First-principles data

TiHfZr2 (space group Cmmm)
functional: HSE12s
computed band gap Eg: 0.00 eV

monoclinic ordered Lu2Si1.5Ge0.5O7 (space group Pm, monoclinic)
functional: DFT-PBEsol
formation energy from the elements: -3.08 eV atom⁻¹

Zr8Fe3Ni (space group P422)
functional: DFT-PBEsol
volume: 18.0 Å3/atom

tetragonal Mn3Co4Ge (space group I4/mmm, tetragonal), (100)-plane biaxial strain: +0.8%
functional: DFT-r2SCAN
D(E) averaged from about 0.2 eV below to about 0.2 eV above EF: 0.608 states/eV per atom
spin polarization P close to the Fermi level: 78.24 %
largest local magnetic moment (spin contribution): 3.164 μ_B
ΔE vs. the undeformed cell: 1.922 meV/atom
half-trace of the in-plane stress tensor (compression negative): 3.184 GPa

cubic Sr2LaNbO6 (space group Fm-3m, cubic)
functional: RS-DDH
computed band gap Eg: 5.18 eV

rhombohedral MgAl2B2O7 (space group R32, rhombohedral)
functional: DFT-r2SCAN
remark: without LO-TO splitting
top zone-centre optical mode: 1282 cm-1

orthorhombic S (space group Cmcm, orthorhombic), under 4 GPa
functional: HSE06+D3
distance from sulfur to the furthest atom in its first coordination sphere: 1.854 Å
ΔV/V: -20.64 %

tetragonal Na2GeMoN4 (space group I-4, tetragonal), -0.8% uniaxial strain parallel to [001]
functional: PET-OMat-S+D3(BJ) (machine-learned potential)
volume: 14.0 Å3/atom

triclinic TaMo5 (space group P-1, triclinic)
functional: r2SCAN+SOC
volume: 16.0 Å3/atom

BaSr3Mg2Sb2As2 (space group Cm)
functional: HISS
volume: 32.5 Å3/atom

orthorhombic TiAg2 (space group Cmmm, orthorhombic)
functional: PET-OMat-S (machine-learned potential)
volume: 17.7 Å3/atom

ZrAgCuSn (space group F-43m)
functional: MACE-MPA-0 (machine-learned potential)
Hill-averaged shear modulus GH: 9.13 GPa
Hill-averaged Young's modulus: 26.59 GPa
C11: 103.2 GPa
C12: 102.9 GPa
C44: 29.54 GPa
Poisson's ratio from the Hill-averaged bulk and shear moduli: 0.457

tetragonal Mg2AgGaSe4 (space group I-42m, tetragonal), applied [100]–[001] shear of +2.25%
functional: DFT-PBEsol
total (electronic + ionic) dielectric constant: 9.0

alpha-W2C (space group P-3m1, trigonal)
functional: DFT-r2SCAN
ρ: 16.83 g/cm³
mean nearest-neighbor separation: 2.121 Å
a: 3.048 Å
lattice parameter c: 4.655 Å
mean distance between the tungsten site and the 3 closest atoms: 2.121 Å
observed: density 17.2 g/cm³ (Mo2C type, pycnometer), a = 3, c = 4.73 Å (anti-CdI2 type)

D022-Mn3Ga, -2% uniaxial strain parallel to [001]
functional: PBEsol+DMFT
largest local d moment surviving at long times in the paramagnet: 2.893 μ_B
max. d-shell μ_inst: 3.243 μ_B

tetragonal TaRh2Ni (space group P4/mmm, tetragonal)
functional: DFT-HSE06
wavenumber of the lowest-lying optical phonon at the Brillouin zone centre (negative if imaginary): 120.8 cm-1